Computed values

formula	case	functional	remark	C_Q (e²qQ/h) of ⁶⁷Zn [MHz]	ηQ
low-density a-InGaZnO4 model with ρ = 4.75 g·cm⁻³	Zn atom (bonded to 4 O; 3.35 Å from the defect) at interstitial H (charge -1; as H on metal; nearest metals Ga at 1.6 Å, Ga at 2.0 Å, Ga at 2.8 Å, Zn at 3.3 Å and In at 3.4 Å)	r2SCAN	such values missed their lab check; a learned potential made the glass; usually not the lowest form at this charge	-18.7	0.28